VBr2 (P-3m1): theory against experiment

Formation energy: expt.: -87.3 kcal/mol, or -1.26 eV/atom (formation enthalpy, 298 K); -365.3 kJ/mol, or -1.262 eV/atom (formation enthalpy, 298 K) | calculated: HSE06+D3 -1.443 eV/atom; r²SCAN+rVV10 -1.282 eV/atom; r²SCAN+U+rVV10 -1.209 eV/atom